Computed values

Compound  Space group  System  Method  Remark  Result
C  Fd-3m  O(C)-As(C) complex, most favourable atomic arrangement for each defect charge  r2SCAN  the pair may not be bound; one charge would lose its carrier to a band  charge-state transition level (+/2+) referenced to the VBM -0.02 eV; d(E_T − E_V)/dp, +2/+1 level -6 meV/GPa; shift per unit pressure of the (+2/+1) trap depth measured from the conduction band edge, E_C − E_T 11 meV/GPa
B-Ta2O5  -  Au(i)  HSE06  a lower state may be missing; spin-orbit coupling matters here, and is left out; less sure for a partly filled d or f shell; the host's gap is unsure; this method missed its lab check  charge-state transition level (+/3+) referenced to the VBM 1.80 eV; charge-state transition level (+/3+) under the CBM 2.96 eV